Simulation summary

When a neutral Zn-on-Cd antisite (site 1 of 2) in MgCd2Zn3Se6 (space group Cm) (36-atom cell, from the pure elements) is calculated with r²SCAN, the formation enthalpy is -0.18 eV.
When Br4KRb2Tl (space group P2/m, No. 10) is calculated with r²SCAN, the a-axis lattice constant is 8.299 angstrom, the lattice constant b is 4.798 angstrom and the cell length c is 8.324 angstrom.
When the (100) surface of MgNiSn2 (space group Cmmm) (4.6 Å film) is calculated with HSE, the DOS within ~0.2 eV of EF is 0.466 states/eV per atom.
When neutral Te_Mo (next to 6 Te) in Mo3S2Te6W (space group Imm2, No. 44) (24-atom cell, from the pure elements) is calculated with TM (remark: doubtful: it includes the strain energy of another functional's geometry), the formation enthalpy is 3.14 eV.